DFT results

Compound	Space group	System	Theory	Remark	Result
AuSr2AsO6	C2/m, no. 12	-1.5% biaxial strain in the (010) plane	DFT (r2SCAN)	-	directional harmonic mean hole mass ⟨1/mh*⟩⁻¹ 2.708 m_0; ΔE vs. the undeformed cell 4.478 meV per atom; mean in-plane stress (negative in compression) -3.389 GPa
PdS2O5	C2/c, no. 15	+2.4% biaxial strain in the (010) plane	rev-vdW-DF2	-	ΔE vs. the undeformed cell 0.486 meV per atom; mean in-plane stress (negative in compression) 0.406 GPa
Al2Zn2Ti2Hf	Cm, no. 8	Cm order with 50% unlike pairs	DFT (r2SCAN)	-	density 6.695 g/cm^3; mean nearest-neighbor separation 2.650 Å; cell length a 8.359 Å; lattice constant b 5.808 Å; cell parameter along the c axis 9.608 Å; ∠(a, c) of the conventional cell 102.6 degrees
In2RhCa	Cmcm, no. 63	-	DFT-PBEsol	-	heat of formation -0.56 eV/atom
NiFe3N4	P-43m, no. 215	-	hybrid DFT (HSE06)	-	DOS near EF (about ±0.2 eV) 0.300 states/eV per atom
CuLa2Ba	R-3m, no. 166	-	DFT-PBEsol	-	heat of formation 0.14 eV/atom
RhCaAs	P42/mmc, no. 131	-	SevenNet-l3i5 (machine-learned potential)	-	elastic constant C11 227.4 GPa; elastic constant C12 13.48 GPa; elastic constant C13 25.35 GPa; elastic constant C33 32.56 GPa; elastic constant C44 -11.25 GPa
Ru6Mn3CrNb2	C2/m, no. 12	-	hybrid DFT (HSE06)	-	DOS near EF (about ±0.4 eV) 0.371 states/eV per atom; spin polarization ratio near the Fermi energy 53.66 %; largest local spin magnetic moment μ_spin 4.019 Bohr magnetons
MoSnO2	P3m1	-	DFT (LDA)	-	heat of formation -1.52 eV/atom
AlAsSiS	P3m1, no. 156	-	PBEsol+D3(BJ)	-	elastic constant C13 19.08 GPa; elastic constant C33 40.41 GPa; elastic constant C44 13.38 GPa; 50th-percentile optical transition energy 4.418 eV; Poisson's ratio from the Hill-averaged bulk and shear moduli 0.251
BaFeS2O8	P-3m1	+1.5% uniaxial strain along [0001]	PET-OMat-S (machine-learned potential)	-	ΔE vs. the undeformed cell 0.533 meV per atom; stress along the uniaxial loading direction (positive for tension) 0.784 GPa
FeTlNa2O4	P2/m, no. 10	-	PBEsol+DMFT	-	largest long-lived d-shell local moment in the paramagnetic state 4.747 Bohr magnetons; maximum instantaneous local moment of a d shell 4.770 Bohr magnetons
ZnMnLa2As2S2	P-4m2, no. 115	+1% biaxial strain in the (100) plane	MACE-MPA-0 (machine-learned potential)	-	average volume per atom 23.2 Å³ per atom
Al3Ga4As7	R3, no. 146	-	vdW-DF-C09	doubtful: the result may owe much to the strain of another method's geometry	me* 0.07 m_0
C4Si	R3m, no. 160	-2.4% uniaxial strain along [0001]	GFN1-xTB (tight binding)	-	directional harmonic mean hole mass ⟨1/mh*⟩⁻¹ 0.989 m_0
Co2Ir2Ru3	R-3m, no. 166	-	DFT-PBEsol	-	density 14.86 g/cm^3; mean nearest-neighbor separation 2.575 Å; cell length a 2.647 Å; cell parameter along the c axis 44.51 Å; mean bond length between the Ir site and its 12 nearest neighbours 2.648 Å
AuKRbAs	P21/m, no. 11	-	DFT-PBEsol	-	heat of formation -0.47 eV/atom
TiVO4	I-4m2	-	sX-LDA	-	computed band gap Eg 0.00 eV
AlLiMg2Se4	I-42m, no. 121	-	hybrid DFT (HSE06)	-	minimum optical phonon frequency ω_min at the Γ point (imaginary modes negative) 81.36 cm^-1
Mg2Co2Si	P4/mbm	-	DFT-PBEsol	-	B0 120 GPa
AlGaTe2	Cm	-3% biaxial strain in the (001) plane	HSE06+D3	-	maximum distance from Ga to its first-shell neighbors 2.664 Å; (001) out-of-plane strain 1.563 %
AlNiAg2Sc4	R-3m, no. 166	-	DFT-PBEsol	-	average volume per atom 18.3 Å³ per atom
In5AgLa	P4/mmm, no. 123	-	BEEF-vdW	-	DOS near EF (about ±0.2 eV) 0.494 states/eV per atom
ScLaAl2O6	P-3m1	-	hybrid DFT (HSE06)	-	computed band gap Eg 5.21 eV